Calculations on the reaction O-TaCl4* + NH3 → O-TaCl3(NH2)* + HCl (co-reactant's ligand exchange; following O-H* + TaCl5 → O-TaCl4* + HCl; the grafted Ta is bonded to one O and one OH of the surface) on hydroxylated α-cristobalite SiO<sub>2</sub>(101) with 4.9 single silanols per nm² (1.63 nm² surface cell) with RPBE//r²SCAN+rVV10 (remark: r2SCAN+rVV10 missed its lab check on barriers) yield an activation energy from the adsorbed state of 1.51 eV, an apparent barrier referenced to separated reactants of 0.34 eV, a reverse barrier from the adsorbed products of 0.06 eV and an E<sub>a</sub>,overall incl. desorption (largest energy increase from any state to a later one) of 1.51 eV.

Calculations on the etch step (*Si)SiH2F → *SiF + SiH2(g) (SiH2 leaving) on Si(111) with one H on each top Si atom (1.15 nm² surface cell) with rev-vdW-DF2//r²SCAN+rVV10 (remark: r2SCAN+rVV10 missed its lab check on barriers; the products lie above the transition state; the saddle covers only part of the step) yield an activation energy of 2.34 eV.